Computed values

At the RPBE level, ordered Mg0.75Zn0.25O (C2/m) (ordered C2/m structure with 46% unlike-atom pairs) shows an energy per atom referenced to the C2/m-ordered phase with 42% unlike pairs of -0.512 meV atom⁻¹.